Computed values

- WO3 (Pbcn), +1% uniaxial strain along [100]: hybrid DFT (HSE06) longest W bond length in the first coordination shell 2.104 Å, strain averaged over the two transverse directions -0.526 %
- Sn₇Ge₃Si₂ (P3m1, no. 156): DFT (LDA) mean atomic volume 28.7 Å³/atom
- ordered ZnSe₀.₂₅Te₀.₇₅ (P4/mmm, no. 123): DFT (PBEsol) ΔH_f -0.20 eV per atom
- Ti₄RuAlN₂ (P-6m2, no. 187): DFT (r2SCAN) electronic density of states near the Fermi level (within about 0.2 eV) 0.559 states/eV per atom
- YZrGe (P4/nmm, no. 129): DFT (PBEsol) (remark: without LO-TO splitting) highest-frequency Γ mode without LO–TO splitting 234 1/cm
- CaHfCu₂ (P4/mmm, no. 123): hybrid DFT (HSE06) minimum optical phonon frequency ω_min at the Γ point (imaginary modes negative) 96.57 1/cm
- NaLiCdO₂ (P3m1, no. 156), biaxial ε_∥ = +3%, (11-20) plane: r²SCAN+D4 calculated E_gap 1.34 eV
- stannite Cu₂ZnSiTe₄ (I-42m, no. 121): DFT (PBEsol) ΔH_f -0.14 eV per atom
- ordered Mg₀.₅Zn₁.₅Pd (P6/mmm, no. 191): DFT (PBEsol) minimum optical phonon frequency ω_min at the Γ point (imaginary modes negative) 25.18 1/cm
- MgAg₂Cu (I4/mmm, no. 139), biaxial ε_∥ = -1.2%, (110) plane: DFT (PBEsol) mean atomic volume 15.4 Å³/atom
- LaAu₂Zn₃ (P6/mmm, no. 191): DFT (r2SCAN) ρλ figure of merit for c-axis transport 10.64 10⁻¹⁶ Ω m²
- Lu₂SiSe (R-3m, no. 166): optB88-vdW electronic density of states near the Fermi level (within about 0.2 eV) 0.208 states/eV per atom, average v_F 5.171 10⁵ m/s
- ReTe₂ (P6₃/mmc, no. 194): optB88-vdW mean atomic volume 27.8 Å³/atom
- FeCo₅Al₃Si₃ (Imm2, no. 44): DFT (PBEsol) magnetic moment 0.19 μB/atom
- LuAl (Pm-3m): DFT (r2SCAN) elastic stiffness c44 82.44 GPa, VRH Poisson's ratio 0.259
- CaAg₃Al₂ (Cmmm, no. 65): DFT (LDA) electronic density of states near the Fermi level (within about 0.2 eV) 0.347 states/eV per atom
- antiperovskite La₃AlN (Pm-3m, no. 221): hybrid DFT (HSE06) electronic density of states near the Fermi level (within about 0.2 eV) 0.382 states/eV per atom
- MnPd₂Cu (Fm-3m, no. 225): DFT (r2SCAN) ΔH_f -0.36 eV per atom
- TiNb (Imma): DFT (r2SCAN) electronic density of states near the Fermi level (within about 0.2 eV) 1.508 states/eV per atom, average v_F 3.074 10⁵ m/s, direction-averaged ω_p 5.160 eV, (ρλ)_avg over directions 6.697 10⁻¹⁶ Ω m²
- Mg3Zn2S5 (R-3m): DFT (LDA) calculated E_gap 1.32 eV
- Sc2HfN3 (Immm): hybrid DFT (HSE06) mean atomic volume 11.3 Å³/atom
- GaAl₂As₃ (P3m1, no. 156), biaxial ε_∥ = +2%, (10-10) plane: WC calculated E_gap 0.79 eV
- NaBaLaI6 (P3): MACE-MPA-0 (machine-learned potential) (remark: without LO-TO splitting) highest-frequency Γ mode without LO–TO splitting 108 1/cm
- MgZrRuAg (P4mm, no. 99): hybrid DFT (HSE06) calculated E_gap 0.00 eV
- Ta2NbPt (P4/mmm): hybrid DFT (HSE06) (remark: without LO-TO splitting) highest-frequency Γ mode without LO–TO splitting 228 1/cm
- Mn₂GeSe₄ (Cmmm, no. 65), in the Mn₂SnSe₄ lattice: DFT (r2SCAN) minimum optical phonon frequency ω_min at the Γ point (imaginary modes negative) 68.48 1/cm
- Pt8Ni2ZnHg (I4/mmm): PBEsol+SOC electronic density of states near the Fermi level (within about 0.4 eV) 1.037 states/eV per atom, maximum local spin moment 0.663 μB, largest single-atom μ_orb (magnitude) 0.052 μB
- LaAuO2 (R-3m), +1.5% biaxial strain in the (0001) plane, other dimensions held: N12 strain-induced change in total energy 4.914 meV per atom, ⟨σ_∥⟩ (tension positive) 3.069 GPa
- Ga₂At₃ (I4₁/amd, no. 141), biaxial ε_∥ = +0.75%, (110) plane: TPSS (remark: doubtful) electronic density of states near the Fermi level (within about 0.2 eV) 0.143 states/eV per atom
- Mg₆HfO₈ (Fm-3m, no. 225): DFT (PBEsol) bulk elastic modulus 131 GPa
- Sr₄As₂ClBr (P2/m, no. 10), biaxial ε_∥ = +1%, (100) plane: DFT (PBEsol) (remark: doubtful) orientationally averaged electronic relative permittivity ε_r,∞ 5.983, long-wavelength index of refraction (isotropic average) 2.446
- Y2Ni2Te (P-6m2), -2% biaxial strain in the (0001) plane: DFT (r2SCAN) minimum optical phonon frequency ω_min at the Γ point (imaginary modes negative) 87.71 1/cm